DFT results

- K2CaMgF6 in Fm-3m: PET-MAD-S 1.6 (machine-learned potential) volume 14.7 Å^3/atom